Calculated properties

When Co6Nb5Ta2(10-11) surface in R-3m (4.2 Å film) is calculated with DFT (r2SCAN), the N(E) within ~0.2 eV of E_F is 1.010 states/eV per atom, the degree of spin polarisation around E_F is -19.54 % and the maximum spin magnetic moment on a single atom is 1.423 Bohr magnetons.
When TiIn3 in I4/mmm is calculated with r²SCAN+SOC, the N(E) within ~0.2 eV of E_F is 0.488 states/eV per atom and the average Fermi velocity is 4.740 10⁵ m/s.
When Rh2CeB2C(100) surface in I4/mmm (3.8 Å film) is calculated with BEEF-vdW (remark: doubtful: the average over energy may be far from the value at the Fermi level itself, and can even change the other way), the N(E) within ~0.2 eV of E_F is 2.251 states/eV per atom.
We ran DFT (r2SCAN) on FeMnB3(001) surface in Cmcm (10.3 Å film) and found that its N(E) within ~0.2 eV of E_F is 0.341 states/eV per atom, its degree of spin polarisation around E_F is -27.42 % and its maximum spin magnetic moment on a single atom is 2.965 Bohr magnetons.
When Ga2ZnMn5(100) surface in I4/mmm (9.4 Å film) is calculated with DFT (r2SCAN), the N(E) within ~0.2 eV of E_F is 0.627 states/eV per atom, the degree of spin polarisation around E_F is -47.42 % and the maximum spin magnetic moment on a single atom is 4.101 Bohr magnetons.
When CuMnZr2(110) surface in P4/mmm (6.8 Å film) is calculated with DFT (r2SCAN), the N(E) within ~0.2 eV of E_F is 0.827 states/eV per atom.
We ran rVV10 on an isolated sheet of V2PdS2Se4 in C2/m (2 layers) and found that its N(E) within ~0.2 eV of E_F is 0.287 states/eV per atom.
We ran DFT (r2SCAN) on alpha-CTa2 in P-3m1 and found that its N(E) within ~0.2 eV of E_F is 0.225 states/eV per atom and its average Fermi velocity is 5.003 10⁵ m/s.
When a (0001)-oriented film of Sn3Ba (about 8 Å thick, with Ge for the outermost Sn) is calculated with DFT-LDA (remark: doubtful), the N(E) within ~0.2 eV of E_F is 0.843 states/eV per atom.
When NiPt3Ta(110) surface in C2/c (8.5 Å film) is calculated with r²SCAN+rVV10, the N(E) within ~0.2 eV of E_F is 0.873 states/eV per atom.
We ran rev-vdW-DF2 on IrNb(100) surface in Pmma (20.5 Å film) and found that its N(E) within ~0.2 eV of E_F is 0.697 states/eV per atom.
When Al2Ga2Rh3(0001) surface in R-3m (6.7 Å film) is calculated with DFT (r2SCAN), the N(E) within ~0.2 eV of E_F is 0.484 states/eV per atom.
When the (100) surface of RhPt2Cu8 in C2/m (12.7 Å film) is calculated with vdW-DF-C09, the N(E) within ~0.2 eV of E_F is 0.505 states/eV per atom.
When Ti2Ge(001) surface in I4/mmm (7.1 Å film) is calculated with LDA (VWN), the N(E) within ~0.2 eV of E_F is 1.482 states/eV per atom.
We ran DFT (r2SCAN) on RhMnTe(110) surface in F-43m (4.3 Å film) and found that its N(E) within ~0.2 eV of E_F is 0.694 states/eV per atom, its degree of spin polarisation around E_F is 77.61 % and its maximum spin magnetic moment on a single atom is 4.090 Bohr magnetons.
We ran BEEF-vdW on ZnCu6 in R-3 and found that its N(E) within ~0.2 eV of E_F is 0.268 states/eV per atom.
We ran DFT (PBEsol) on the (11-20) surface of Ta3W3Mo in R3m (6.8 Å film) and found that its N(E) within ~0.2 eV of E_F is 0.901 states/eV per atom.
We ran DFT (r2SCAN) on SnZrHf(100) surface in P4/nmm (4.1 Å film) and found that its N(E) within ~0.2 eV of E_F is 1.226 states/eV per atom.
We ran r²SCAN+D3(BJ)-ATM on GaZn8Ag2(100) surface in C2/m (20.1 Å film) (remark: doubtful) and found that its N(E) within ~0.2 eV of E_F is 0.264 states/eV per atom.
When CoZrScSi2 in C2/m is calculated with vdW-DF3-opt1, the N(E) within ~0.2 eV of E_F is 0.558 states/eV per atom.
We ran DFT-LDA on a sheet of TaV3Te8 in R-3m (1 layer) and found that its N(E) within ~0.2 eV of E_F is 0.626 states/eV per atom, its degree of spin polarisation around E_F is 38.31 % and its maximum spin magnetic moment on a single atom is 1.194 Bohr magnetons.
When a (010) slab of barium disilicide (BaSi2) in C2/m (10.4 Å film) is calculated with DFT-LDA, the N(E) within ~0.2 eV of E_F is 0.360 states/eV per atom.
When Al5Co2Rh2Ru in Cm is calculated with GAM, the N(E) within ~0.2 eV of E_F is 0.211 states/eV per atom.
We ran DFT-LDA on CrV2Ti(110) surface in P4/mmm (4.1 Å film) and found that its N(E) within ~0.2 eV of E_F is 1.559 states/eV per atom.